r²SCAN+rVV10 with HSE06 band edges gives the Mo interstitial (Mo_i) in Bi3SbTe6 (R-3m, #166) (atomically ordered alloy) (remark: a lower state may be missing; spin-orbit coupling matters here, and is left out; less sure for a partly filled d or f shell; a charge may not be stable; this method missed its lab check) a triple donor level (3+/2+) above E_v of 0.43 eV, a triple donor level (3+/2+) below E_c of 0.27 eV, a double donor level (2+/+) above E_v of 0.60 eV, a double donor level (2+/+) below E_c of 0.10 eV, a donor level (+/0) above E_v of 0.61 eV and a donor level (+/0) below E_c of 0.08 eV.
DD-RSH-CAM predicts that Re on Al's site in InAl7N8 (Cm) (an ordered alloy, on the 4b site with 4 N neighbours at a mean 1.90 Å) (remark: spin-orbit coupling matters here, and is left out; less sure for a partly filled d or f shell) has a transition level (4+/3+) above E_v of 0.49 eV, a transition level (4+/3+) below E_c of 4.73 eV, a triple donor level (3+/2+) above E_v of 0.97 eV, a triple donor level (3+/2+) below E_c of 4.24 eV, a double donor level (2+/+) above E_v of 2.73 eV and a double donor level (2+/+) below E_c of 2.49 eV.
G0W0@r²SCAN + r²SCAN relaxation energies predicts that the N interstitial (N_i) in cubic lanthanum(III) oxide (remark: a lower state may be missing; r2SCAN misplaces the host's 4f levels; the host's gap may be too narrow; not converged with the cell's size; not checked against measurements) has a triple donor level (3+/2+) above E_v of 0.88 eV.
DD-r²SCAN predicts that a Ge dopant on a B site (Ge_B) in cubic boron monoarsenide (F-43m, #216) (ground-state configuration in each charge state) (remark: not checked against measurements) has a donor level (+/0) above E_v of 1.81 eV, a pressure dependence of the (+1/0) level above E_V, d(E_T − E_V)/dP of -4 meV/GPa and a pressure coefficient of the (+1/0) transition level relative to the conduction band, as depth below the CBM of -2 meV/GPa.